Simulation summary

bare CoSi2(111), ending in a Si-Co-Si trilayer, C atom (bonded to 3 H and N; one of 6 alike) of intact adsorbed HfCp(NMe2)3, coverage 0.91 per nm² by r2SCAN ΔSCF on r2SCAN+rVV10 geometries (remark: not checked against measurements; partly dissociated, with a bond stretched by over 18%) => work-function-corrected C 1s BE shift (adsorbate-free surface Φ added) relative to C coordinated to 3 H and one N in tris(dimethylamino)cyclopentadienylhafnium vapor -0.14 eV, initial-state part of the C 1s shift (relative to C bonded to 3 H and N in gaseous HfCp(NMe2)3, after adding the adsorbate-free surface's work function) 1.82 eV
monoclinic zirconium(IV) oxide (space group P2_1/c, monoclinic), hafnium–tantalum defect pair (HfZr–TaZr), charge 0, spin 1/2, about C1 symmetry, nucleus: Zr with 7 O at 2.05 to 2.29 Å, 3.44 Å from the atom with the most spin by r2SCAN on HSE06 geometries (remark: hardly checked against measurements for such a metal; the isotropic part is numerically unsure by about 3 MHz; the isotropic part lacks core polarization; in a test radical the isotropic part was over 25% off the all-electron value) => ⁹¹Zr isotropic hyperfine coupling constant -10.7 MHz
oxygen vacancy near the a-ZrO2/a-Al2O3 interface, 0.1 angstroms inside the Al2O3 (amorphous) from interface 1 by HISS (remark: one site in one model; a metastable level in HSE06; the same calculation in HSE06 missed its lab check) => (+1/0) charge transition level above the a-ZrO2 VBM 4.16 eV
hydroxylated α-cristobalite SiO2(101) (single silanols, 4.9 OH/nm²), reaction O-Ti(C5Me5)(OMe)2* + H2O → O-Ti(C5Me5)(OH)(OMe)* + MeOH (co-reactant's ligand exchange; following O-H* + Ti(C5Me5)(OMe)3 → O-Ti(C5Me5)(OMe)2* + MeOH; the grafted Ti is bonded to one O of the surface), A_cell = 1.63 nm² by r2SCAN+rVV10 (remark: not checked against measurements) => adsorption energy E_ads of the reactant (negative = exothermic) -0.76 eV, reaction energy after byproduct desorption, relative to the separated reactants 0.17 eV, energy of reaction ΔE_r at the most favourable site studied (reactants and products both separated) -0.03 eV, reaction energy from isolated reactants to adsorbed products (before desorption) -0.12 eV, energy of desorption of the volatile reaction product 0.29 eV
clean GaN(0001)-(2×2) with Ga adatoms, neutral Y atom on Ga's site, in-plane supercell area 1.05 nm² by RPBE//r2SCAN+rVV10 (remark: r2SCAN+rVV10 missed its lab check; includes a rearrangement of the surface; the dopant has lost some of that site's bonds) => segregation energy from the fifth atomic layer to an adatom's place (negative if favourable) 1.48 eV
reaction HCOOH* → HCO* + OH* on Ru(10-15) precovered with 1.2 dmpd per nm², 1.69 nm² cell, dmpd: 2,4-dimethylpentadienyl by RPBE//rev-vdW-DF2 (remark: the clean surface's cell may differ in width) => change in transition-state energy from the clean surface, with both energies relative to the gas 0.13 eV
HfO2 (space group Pca21), W on Hf's site, net spin 3 μB at charge -1 and 2 μB at charge -2 by hybrid DFT (HSE06) (remark: one charge is never the lowest (negative U)) => configuration-coordinate difference ΔQ between the q = -1 and q = -2 equilibrium geometries 5.02 amu^½ Å, largest single-atom relaxation between charge states -1 and -2 0.36 Å
diamond cubic Si (space group Fd-3m), Se on Si's site next to Sn on Si's site, charge +1, spin 1/2, about C3v symmetry, nucleus: Si with 4 Si at 2.35 to 2.36 Å, 3.87 Å from the atom with the most spin, mean of 3 alike by PBEsol on HSE06 geometries (remark: probably depends on the cell's size) => N↑ − N↓ in the atom's Voronoi cell 0.007 electrons
bixbyite yttrium sesquioxide, tin on the yttrium site (SnY), charge -2, spin 1/2, on the Y site with 6 O at a mean 2.28 Å, about C3 symmetry, nucleus: O with 4 Y at 2.25 to 2.32 Å, 5.57 Å from the atom with the most spin, mean of 3 alike by r2SCAN on HSE06 geometries (remark: this charge is never the stable one) => ¹⁷O quadrupole coupling constant -0.97 MHz, N↑ − N↓ in the atom's Voronoi cell 0.003 electrons
HfZrO4 (space group P-1), K on Zr's site, an ordered alloy, with the pure elements as reservoirs by rev-vdW-DF2 with HSE06 band edges (remark: not checked against measurements) => defect formation energy at mid-gap 8.52 eV, energetically most favorable charge state, Fermi level halfway between VBM and CBM -3 e
gas-phase TS for protolytic formation of TiCl2I2 from TiCl3I and HI with release of HCl, on the S = 0 spin surface by ωB97X-D3(BJ) => H···Cl separation in the nascent bond 1.58 Å, Mayer bond index for the forming H-Cl bond 0.40
4H-SiC(0001), with one OH on each top Si atom, ordered monolayer of the silanetriol C12H25F3O3Si (O-H* + R-Si(OH)3 → O-Si(OH)2R* + H2O, R = 12,12,12-trifluorododecyl), 4.88 molecules per nm², 2 per cell by rev-vdW-DF2 (remark: this kind of calculation missed its lab check; on the hexagonally stacked one of this polytype's two terraces; such changes were mostly too negative; the silanes aren't cross-linked; the uncoated slab has two close forms, which differ in work function) => coating-induced vacuum level shift without band bending 2.65 eV
tantalum diboride (TaB2) (space group P6/mmm, hexagonal), vanadium on the tantalum site by DFT (r2SCAN) => partial charge on vanadium from Bader analysis 1.26 e, atomic magnetic moment of vanadium 1.18 Bohr magnetons, relaxation volume -2.6 Å3, shortest V-B interatomic distance 2.40 Å, shortest V-Ta interatomic distance 3.09 Å
C (space group Fd-3m), B on C's site next to a vacancy of C, net spin 2 μB at charge -1 and 1 μB at charge -2 by HSE06 + one-dimensional multiphonon theory (remark: the pair isn't bound at some charges; from an extrapolated curve; other routes probably dominate; such values missed their lab check badly, and real capture can be far faster) => electron trapping cross-section at 300 K, direct multiphonon mechanism, trap charge -1 before capture 2.2e-24 cm², electron trapping cross-section at 450 K, direct multiphonon mechanism, trap charge -1 before capture 1.9e-23 cm², direct multiphonon electron capture coefficient at 300 K for the defect in charge state -1 3.8e-17 cm³/s, E_σ for electron capture near 300 K, initial charge state q = -1 0.12 eV
Si on C's site near the interface of SiO2 on 4H-SiC(11-20), 3.8 Å into the 4H-SiC from interface 1, at a site bonded to 4 Si by hybrid DFT (HSE06) (remark: one site in one model; this method missed its lab check) => vertical +1-to-0 level measured from the valence band maximum of 4H-SiC 0.68 eV, reorganisation energy released in charge state 0 after vertical charge transition from +1 0.39 eV, vertical 0-to-+1 level measured from the valence band maximum of 4H-SiC -0.01 eV, reorganisation energy released in charge state +1 after vertical charge transition from 0 0.30 eV, configuration-coordinate difference ΔQ between the +1 and 0 charge states 1.1 amu^½ Å
the reaction IrCl3* → IrCl2* + Cl* on Si-terminated IrSi(011) (axes b < a < c) precovered with 8.3 I per nm², 1.57 nm² cell by harmonic transition-state theory on rev-vdW-DF2 (remark: this method missed its lab check on clean surfaces' barriers; the layer rearranges into a higher form than its reference, and a lower one may exist; any barrier to entering the layer is left out; only an estimate, as no saddle converged; may be too fast, as any rise to the separated fragments isn't counted) => log10 of the reactive sticking probability at 300 °C, assuming no blocking by the layer 0.0